DFT results

bulk InP (F-43m) in which 3.12% of the phosphorus sites are occupied by sulfur (impurity density 6.1×10²⁰ cm⁻³) (ordered neutral dopants, r2SCAN+rVV10 lattice parameters of the pristine host, spin-orbit coupling neglected) was studied in HSE06 on r2SCAN geometries (remark: this method missed its lab check; the sampled k-points may miss some valleys), where its blue shift of the absorption edge of the undoped host at the same electron concentration in jellium equals 1.061 eV, its electron optical mass in the jellium-doped pure host at equal carrier density equals 0.266 m_e and its unscreened Drude plasma energy with the dopants replaced by jellium at the same free-electron density equals 1.78 eV.
Within TASK on r2SCAN geometries, bulk GaAs (F-43m) in which 3.7% of the arsenic sites are occupied by germanium (impurity density 8.1×10²⁰ cm⁻³) (neutral dopants arranged periodically, fixed undoped r2SCAN cell, without spin-orbit interaction) (remark: the same calculation in HSE06 missed its lab check) is found to have an energy upshift ΔE of the fundamental absorption edge of 0.362 eV, an optical effective mass of the valence-band holes of 0.402 m_e and an unscreened Drude plasma energy of 1.67 eV.
Within HSE06 on r2SCAN geometries, In₂O₃:Nb (Ia-3, 6.25% of In sites, [Nb] = 1.9×10²¹ cm⁻³) (r2SCAN cell dimensions of the dopant-free crystal, periodic neutral dopants on 6-coordinate sites with O ligands, local point group 2, spin-orbit effects excluded) (remark: this method missed its lab check; another form is close in energy, and other methods may prefer it) is found to have a BM shift (undoped host, RBA, same electron density n) of 1.735 eV, a rigid-band conductivity effective mass of the pure host at the same free-electron density of 0.440 m_e and an unscreened Drude plasma frequency of the pure host with equivalent rigid-band electron doping of 2.45 eV.
Within r²SCAN, diamond-cubic Ge (Fd-3m) with 3.12% of its atoms replaced by Sb (1.4×10²¹ cm⁻³) (neutral dopants in a periodic supercell, undoped r2SCAN lattice parameters, without SOC, CBM taken at L) (remark: the same calculation in HSE06 missed its lab check) is found to have a BM shift (undoped host, RBA, same electron density n) of 0.639 eV, a rigid-band conductivity effective mass of the pure host at the same free-electron density of 0.202 m_e and an unscreened Drude plasma frequency of the pure host with equivalent rigid-band electron doping of 3.05 eV.
InP (F-43m) with Se on 3.7% of the P sites (7.3×10²⁰ cm⁻³) (periodic array of neutral dopants, at the undoped r2SCAN+rVV10 lattice, no spin-orbit coupling) was studied in r²SCAN (remark: the same calculation in HSE06 missed its lab check), where its BM shift (undoped host, RBA, same electron density n) equals 1.036 eV, its rigid-band conductivity effective mass of the pure host at the same free-electron density equals 0.276 m_e and its unscreened Drude plasma frequency of the pure host with equivalent rigid-band electron doping equals 1.90 eV.
Within LAK on r2SCAN geometries, beta-Ga₂O₃ (C2/m) containing 1.6×10²¹ zirconium atoms per cubic centimeter in place of 4.17% of its gallium atoms (neutral dopant in a periodic supercell, site coordinated by 6 O, undoped r2SCAN lattice parameters, Cs site symmetry, without SOC) (remark: the same calculation in HSE06 missed its lab check) is found to have a BM shift (undoped host, RBA, same electron density n) of 1.350 eV, a rigid-band conductivity effective mass of the pure host at the same free-electron density of 0.483 m_e and an unscreened Drude plasma frequency of the pure host with equivalent rigid-band electron doping of 2.13 eV.
InP (F-43m) with C on 1.56% of the P sites (3.1×10²⁰ cm⁻³) (periodic array of neutral dopants, at the undoped r2SCAN+rVV10 lattice, no spin-orbit coupling) was studied in LAK on r2SCAN geometries (remark: the same calculation in HSE06 missed its lab check), where its energy upshift ΔE of the fundamental absorption edge equals 0.137 eV, its optical effective mass of the valence-band holes equals 0.550 m_e and its unscreened Drude plasma energy equals 0.877 eV.
heavily doped Ge (Fd-3m) with In substituting for 0.463% of the host atoms (2.0×10²⁰ cm⁻³) (neutral dopants in a periodic supercell, undoped r2SCAN lattice parameters, without SOC, CBM taken at L) was studied in LAK on r2SCAN geometries (remark: the same calculation in HSE06 missed its lab check), where its band-filling shift of the absorption edge for as many holes in the rigid bands of the dopant-free host equals 0.282 eV, its optical effective mass of the undoped host at the same hole concentration in the rigid-band approximation equals 0.268 m_e and its unscreened free-carrier plasma energy from rigid emptying of the undoped host's valence bands to the same hole concentration equals 1.02 eV.
Within HSE06 on r2SCAN geometries, GaAs (F-43m) with Te on 3.12% of the As sites (6.9×10²⁰ cm⁻³) (periodic array of neutral dopants, at the undoped r2SCAN lattice, no spin-orbit coupling) (remark: this method missed its lab check; the sampled k-points may miss some valleys) is found to have a blue shift of the absorption edge of the undoped host at the same electron concentration in jellium of 0.771 eV, an electron optical mass in the jellium-doped pure host at equal carrier density of 0.194 m_e and an unscreened Drude plasma energy with the dopants replaced by jellium at the same free-electron density of 2.21 eV.
Within TASK on r2SCAN geometries, GaN (P63mc) with S on 2.78% of the N sites (1.2×10²¹ cm⁻³) (periodic array of neutral dopants, at the undoped r2SCAN lattice, no spin-orbit coupling) (remark: the same calculation in HSE06 missed its lab check) is found to have a BM shift (undoped host, RBA, same electron density n) of 1.516 eV, a rigid-band conductivity effective mass of the pure host at the same free-electron density of 0.445 m_e and an unscreened Drude plasma frequency of the pure host with equivalent rigid-band electron doping of 1.95 eV.
Ge (Fd-3m) with Al on 0.781% of the Ge sites (3.4×10²⁰ cm⁻³) (periodic array of neutral dopants, at the undoped r2SCAN lattice, no spin-orbit coupling, conduction band edge taken at L) was studied in TASK on r2SCAN geometries (remark: the same calculation in HSE06 missed its lab check), where its band-filling shift of the absorption edge for as many holes in the rigid bands of the dopant-free host equals 0.450 eV, its optical effective mass of the undoped host at the same hole concentration in the rigid-band approximation equals 0.249 m_e and its unscreened free-carrier plasma energy from rigid emptying of the undoped host's valence bands to the same hole concentration equals 1.38 eV.
bulk InAs (F-43m) in which 3.12% of the indium sites are occupied by magnesium (impurity density 5.6×10²⁰ cm⁻³) (ordered neutral dopants, r2SCAN+rVV10 lattice parameters of the pristine host, spin-orbit coupling neglected) was studied in r²SCAN (remark: the same calculation in HSE06 missed its lab check), where its energy upshift ΔE of the fundamental absorption edge equals 0.464 eV, its optical effective mass of the valence-band holes equals 0.488 m_e and its unscreened Drude plasma energy equals 1.25 eV.
ZnO (P63mc) with Al on 2.78% of the Zn sites (1.2×10²¹ cm⁻³) (periodic array of neutral dopants, at the undoped r2SCAN lattice, no spin-orbit coupling) was studied in r²SCAN (remark: the same calculation in HSE06 missed its lab check), where its BM shift (undoped host, RBA, same electron density n) equals 1.353 eV, its rigid-band conductivity effective mass of the pure host at the same free-electron density equals 0.470 m_e and its unscreened Drude plasma frequency of the pure host with equivalent rigid-band electron doping equals 1.86 eV.
GaN:Se (P6₃mc) with [Se] = 9.2×10²⁰ cm⁻³ (2.08% of N sites) (neutral dopants arranged periodically, fixed undoped r2SCAN cell, without spin-orbit interaction) was studied in LAK on r2SCAN geometries (remark: the same calculation in HSE06 missed its lab check), where its BM shift (undoped host, RBA, same electron density n) equals 1.290 eV, its rigid-band conductivity effective mass of the pure host at the same free-electron density equals 0.420 m_e and its unscreened Drude plasma frequency of the pure host with equivalent rigid-band electron doping equals 1.73 eV.
Within HSE06 on r2SCAN geometries, heavily doped Ge (Fd-3m) with Sb substituting for 1.56% of the host atoms (6.8×10²⁰ cm⁻³) (neutral dopants in a periodic supercell, undoped r2SCAN lattice parameters, without SOC, CBM taken at L) (remark: this method missed its lab check; the sampled k-points may miss some valleys) is found to have a blue shift of the absorption edge of the undoped host at the same electron concentration in jellium of 0.438 eV, an electron optical mass in the jellium-doped pure host at equal carrier density of 0.166 m_e and an unscreened Drude plasma energy with the dopants replaced by jellium at the same free-electron density of 2.38 eV.
Within r²SCAN, bulk InAs (F-43m) in which 3.12% of the indium sites are occupied by beryllium (impurity density 5.6×10²⁰ cm⁻³) (ordered neutral dopants, r2SCAN+rVV10 lattice parameters of the pristine host, spin-orbit coupling neglected) (remark: the same calculation in HSE06 missed its lab check) is found to have a band-filling shift of the absorption edge for as many holes in the rigid bands of the dopant-free host of 0.396 eV, an optical effective mass of the undoped host at the same hole concentration in the rigid-band approximation of 0.473 m_e and an unscreened free-carrier plasma energy from rigid emptying of the undoped host's valence bands to the same hole concentration of 1.27 eV.
InGaZnO₄:Al (R3m, 11.1% substitution on the Zn site, [Al] = 1.4×10²¹ cm⁻³) (ordered uncharged dopants in a crystal with separate gallium and zinc layers, r2SCAN-optimized lattice of the undoped material, spin-orbit effects ignored) was studied in r²SCAN (remark: the same calculation in HSE06 missed its lab check), where its BM shift (undoped host, RBA, same electron density n) equals 1.350 eV, its rigid-band conductivity effective mass of the pure host at the same free-electron density equals 0.467 m_e and its unscreened Drude plasma frequency of the pure host with equivalent rigid-band electron doping equals 2.01 eV.
β-Ga2O3 (C2/m) with Cl on 5.56% of the O sites (3.2×10²¹ cm⁻³) (periodic array of neutral dopants, site beside 3 Ga (1 of them tetrahedral), at the undoped r2SCAN lattice, no spin-orbit coupling) was studied in TASK on r2SCAN geometries (remark: the same calculation in HSE06 missed its lab check), where its BM shift (undoped host, RBA, same electron density n) equals 1.821 eV, its rigid-band conductivity effective mass of the pure host at the same free-electron density equals 0.597 m_e and its unscreened Drude plasma frequency of the pure host with equivalent rigid-band electron doping equals 2.71 eV.
ZnO:Zr (P6₃mc) with [Zr] = 5.9×10²⁰ cm⁻³ (1.39% of Zn sites) (neutral dopants arranged periodically, fixed undoped r2SCAN cell, without spin-orbit interaction) was studied in TASK on r2SCAN geometries (remark: the same calculation in HSE06 missed its lab check), where its BM shift (undoped host, RBA, same electron density n) equals 1.281 eV, its rigid-band conductivity effective mass of the pure host at the same free-electron density equals 0.460 m_e and its unscreened Drude plasma frequency of the pure host with equivalent rigid-band electron doping equals 1.88 eV.
Within r²SCAN, heavily doped Ge (Fd-3m) with P substituting for 0.781% of the host atoms (3.4×10²⁰ cm⁻³) (neutral dopants in a periodic supercell, undoped r2SCAN lattice parameters, without SOC, CBM taken at L) (remark: the same calculation in HSE06 missed its lab check) is found to have a BM shift (undoped host, RBA, same electron density n) of 0.373 eV, a rigid-band conductivity effective mass of the pure host at the same free-electron density of 0.146 m_e and an unscreened Drude plasma frequency of the pure host with equivalent rigid-band electron doping of 1.80 eV.
Within TASK on r2SCAN geometries, beta-Ga₂O₃ (C2/m) containing 1.6×10²¹ tantalum atoms per cubic centimeter in place of 4.17% of its gallium atoms (uncharged dopants in a regular array, each next to 6 oxygen atoms, r2SCAN lattice as before doping, SOC ignored) (remark: the same calculation in HSE06 missed its lab check; dopant states pin the Fermi level, so the carrier count is an estimate) is found to have a BM shift (undoped host, RBA, same electron density n) of 1.101 eV, a rigid-band conductivity effective mass of the pure host at the same free-electron density of 0.459 m_e and an unscreened Drude plasma frequency of the pure host with equivalent rigid-band electron doping of 1.88 eV.
SnO₂:P (P42/mnm, 6.25% of the Sn sublattice, [P] = 1.7×10²¹ cm⁻³) (neutral dopants arranged periodically, fixed undoped r2SCAN cell, without spin-orbit interaction) was studied in TASK on r2SCAN geometries (remark: the same calculation in HSE06 missed its lab check), where its BM shift (undoped host, RBA, same electron density n) equals 1.736 eV, its rigid-band conductivity effective mass of the pure host at the same free-electron density equals 0.458 m_e and its unscreened Drude plasma frequency of the pure host with equivalent rigid-band electron doping equals 2.28 eV.
heavily doped Ge (Fd-3m) with Bi substituting for 1.56% of the host atoms (6.8×10²⁰ cm⁻³) (neutral dopants in a periodic supercell, undoped r2SCAN lattice parameters, without SOC, CBM taken at L) was studied in TASK on r2SCAN geometries (remark: the same calculation in HSE06 missed its lab check), where its BM shift (undoped host, RBA, same electron density n) equals 0.540 eV, its rigid-band conductivity effective mass of the pure host at the same free-electron density equals 0.166 m_e and its unscreened Drude plasma frequency of the pure host with equivalent rigid-band electron doping equals 2.38 eV.
Ge (Fd-3m) with Bi on 1.85% of the Ge sites (8.1×10²⁰ cm⁻³) (periodic array of neutral dopants, at the undoped r2SCAN lattice, no spin-orbit coupling, conduction band edge taken at L) was studied in HSE06 on r2SCAN geometries (remark: this method missed its lab check), where its BM shift (undoped host, RBA, same electron density n) equals 0.502 eV, its rigid-band conductivity effective mass of the pure host at the same free-electron density equals 0.176 m_e and its unscreened Drude plasma frequency of the pure host with equivalent rigid-band electron doping equals 2.52 eV.